## cubic yttria in No. 206, palladium interstitial defect, in the energetically most favorable arrangement on its migration route
DFT-r2SCAN results
remark: not checked against measurements
relaxation volume in charge state +2 with the Fermi level at the valence band maximum: 10.1 Å^3
relaxation volume in charge state +2 with the Fermi level at the conduction band minimum: 18.8 Å^3

## alpha-quartz silicon dioxide in No. 154, aluminum–aluminum defect pair (Al(Si)–Al(Si)), charge-state-specific ground-state geometry
DFT-r2SCAN results
remark: not checked against measurements
relaxation volume in charge state -1 with the Fermi level at the valence band maximum: 17.8 Å^3
relaxation volume in charge state -1 with the Fermi level at the conduction band minimum: 2.9 Å^3

## hafnium orthosilicate in No. 141, lanthanum–nitrogen defect pair (La(Hf)–N(O)), charge-state-specific ground-state geometry
DFT-HSE06 results
remark: not checked against measurements
defect relaxation volume for q = 0: 20.1 Å^3

## baddeleyite-type hafnia, strontium–hydrogen defect pair (Sr(Hf)–H(i)), charge-state-specific ground-state geometry
DFT-HSE06 results
remark: not checked against measurements
relaxation volume in charge state -1 with the Fermi level at the valence band maximum: 13.7 Å^3
relaxation volume in charge state -1 with the Fermi level at the conduction band minimum: 13.7 Å^3
strain derivative of the defect formation energy, dE_f/dε, for biaxial tension in the (001) plane, q = -1, E_F at the VBM: -313 meV/%
linear coefficient of E_f(ε) for uniaxial stress in the [100] direction, ε > 0 in tension, charge state -1, ε_F at the VBM: -129 meV/%

## monoclinic gallium(III) oxide, zinc–zirconium defect pair (Zn(Ga)–Zr(Ga)), charge-state-specific ground-state geometry
DFT-r2SCAN results
remark: not checked against measurements
relaxation volume in charge state +1 with the Fermi level at the valence band maximum: 11.1 Å^3
relaxation volume in charge state +1 with the Fermi level at the conduction band minimum: 18.4 Å^3

## monoclinic ZrO2 in P21/c, Mg on Zr's site next to Si on Zr's site, in its lowest form at each charge
DD-r²SCAN results
remark: not checked against measurements
relaxation volume in charge state -2 with the Fermi level at the valence band maximum: 4.0 Å^3
relaxation volume in charge state -2 with the Fermi level at the conduction band minimum: 3.4 Å^3
strain derivative of the defect formation energy, dE_f/dε, for biaxial tension in the (001) plane, q = -2, E_F at the VBM: 120 meV/%
linear coefficient of E_f(ε) for uniaxial stress in the [100] direction, ε > 0 in tension, charge state -2, ε_F at the VBM: -54 meV/%

## zinc-blende GaAs in F-43m, interstitial Pt, in its lowest form at each charge
DD-r²SCAN results
relaxation volume in charge state +1 with the Fermi level at the valence band maximum: 20.8 Å^3
relaxation volume in charge state +1 with the Fermi level at the conduction band minimum: 38.9 Å^3
minimum dE_f/dε over defect orientations for biaxial tensile strain in the (001) plane, q = +1, E_F at the VBM: -137 meV/%
(dE_f/dε_∥)_max over orientations, (001) biaxial strain, tension positive, q = +1, E_F = E_VBM: -97 meV/%
rate of change of the formation energy with uniaxial-stress tensile strain along [110], q = +1, Fermi energy at the valence band edge, lowest value over orientations: -81 meV/%
max. dE_f/dε over orientations (uniaxial stress ∥ [110], tensile ε > 0, q = +1, E_F = E_VBM): -35 meV/%

## wurtzite gallium(III) nitride, cadmium–oxygen defect pair (Cd(Ga)–O(N)), charge-state-specific ground-state geometry
DD-r²SCAN results
remark: not checked against measurements
defect relaxation volume for q = 0: 7.9 Å^3
slope of the defect formation energy versus biaxial strain in the (001) plane (tensile positive) for charge state 0: -162 meV/%
dE_f/dε for uniaxial stress ∥ [100] (ε > 0 in tension, q = 0, min. over orientations): -55 meV/%
strain derivative of the defect formation energy for uniaxial stress along [100] (tensile strain positive), charge state 0, maximum over defect orientations: -53 meV/%

## tungsten mononitride in No. 221, one Ar atom captured by the W monovacancy, Ar coordinated by 3 W and 7 N, host N displaced from the lattice sites
DFT-r2SCAN results
remark: rough, from a coarse k-mesh
V_rel: 9.4 Å^3

## wurtzite AlN in P63mc, Be on Al's site next to C on N's site, in its lowest form at each charge
DFT-HSE06 results
remark: not checked against measurements
defect relaxation volume for q = 0: 1.0 Å^3
slope of the defect formation energy versus biaxial strain in the (001) plane (tensile positive) for charge state 0: -39 meV/%
dE_f/dε (uniaxial stress ∥ [100], tensile ε > 0, q = 0): -14 meV/%

## zircon-type ZrSiO4, lanthanum–hydrogen defect pair (La(Zr)–H(i)), charge-state-specific ground-state geometry
DD-r²SCAN results
remark: the pair may not be bound; not checked against measurements
relaxation volume in charge state -2 with the Fermi level at the valence band maximum: 20.3 Å^3
relaxation volume in charge state -2 with the Fermi level at the conduction band minimum: 11.7 Å^3
strain derivative of the defect formation energy, dE_f/dε, for biaxial tension in the (001) plane, q = -2, E_F at the VBM: -359 meV/%
rate of change of the formation energy with uniaxial-stress tensile strain along [100], q = -2, Fermi energy at the valence band edge, lowest value over orientations: -184 meV/%
max. dE_f/dε over orientations (uniaxial stress ∥ [100], tensile ε > 0, q = -2, E_F = E_VBM): -157 meV/%

## zirconium trialuminide in No. 221, nitrogen–vacancy defect pair (N(i)–V(Al))
DFT-r2SCAN results
defect relaxation volume (216-site supercell): 3.8 Å^3
distance from the point-defect atom to the closest aluminum atom: 1.91 Å
distance from the N defect atom to the center of the vacant site: 2.21 Å
Q_Bader(N), defect atom: -2.50 e